Q: What does HSE give for GaZnCo4N2 (#187)?
A: The volume is 10.0 Å³ per atom.

Q: What does HISS give for Ti2Al3Ta2 (#166)?
A: The volume is 16.4 Å³ per atom.